Computed values

According to a photodiode's simulation (drift-diffusion from r2SCAN+rVV10 and HSE06, with an input set by hand), GaAlN2 (space group Pmn21) (wavelength: 248, thickness: 2000, diameter: 50, bias: 3, gap: HSE06, bands: semilocal, shift: 0.74) (remark: with an input set by hand) has a photodiode 3 dB bandwidth of 23.31 GHz, a photodiode quantum efficiency (QE) at 248 nm of 99 %, an efficiency-bandwidth product of 23.04 GHz and a saturation photocurrent per unit area of 2473.3 A/cm².
At the HSE06 hybrid DFT level, CdNaPO4 (space group Pnma, no. 62) shows a theoretical direct band gap of 4.97 eV.
At the r2SCAN-L level, Ba3Co2F12 (space group Pn-3m) (element: F) shows an average nuclear shielding constant of fluorine-19 of 545 ppm and a spread in fluorine-19 nuclear shielding constants among sites of 0 ppm.
According to r2SCAN+rVV10, ScLiS2 (space group P3m1, no. 156) has a cell volume per atom of 19.3 Å3/atom.